Simulation summary

| formula | space group | case | functional | first plasmon energy Ep (best-conducting or mean polarisation) [eV] |
|---|---|---|---|---|
| Li3Pd2Pt | P-6m2, hexagonal | wavelength: 633, thickness: 10 | r²SCAN, for the best-conducting or the mean polarisation | 8.06 |